Formula; Symmetry; System; Functional; Remark; Result
SnGe2; Pmm2, #25; In-for-Sn substitution (In_Sn) (site 2 of 4), site fraction 1/8; r2SCAN; -; DOS near EF (about ±0.4 eV) 0.093 states/eV per atom
ScNiCu; I4mm, #107; (110) surface, 4.5 Å thick film; r2SCAN; -; work function Φ 3.20 eV
Nb2FeB2; P4/mbm; -; HISS; -; "DOS near EF (about ±0.4 eV) 0.204 states/eV per atom; spin polarisation in the vicinity of the Fermi level 0.33 %; maximum local spin moment 2.930 μB"
ordered In0.5Al0.5Cl3; C2, #5; ultrathin sheet, 3 monolayers; r2SCAN+D3(BJ); -; valence band maximum below the vacuum level 8.27 eV
SrAg5Se4; Immm, #71; (100) surface, 4.2 Å thick film; HSE06; -; work function Φ 5.21 eV
Sr3ZnPtO6; R-3c, #167; Sb-for-Pt substitution (Sb_Pt), site fraction 1/4; PBEsol; -; "calculated largest energy gap near the Fermi level 2.319 eV; calculated E_LUMO − E_HOMO 0.000 eV"
Sr3Al3SiGeNbO14; P3, #143; -; PBEsol; -; ΔEf -2.89 eV/atom
BaSrIrGa; R3m, #160; -; PET-OMAD-S (machine-learned potential); without LO-TO splitting; highest optical phonon frequency at Γ 209 cm-1